First-principles data

MACE-MPA-0 (machine-learned potential) run on KNaBeGeCl6 (space group R3) finished: bulk modulus K = 13 GPa
GGA-PBEsol run on Sc2Co3Ga (space group P6_3/mmc) finished: bulk modulus K = 157 GPa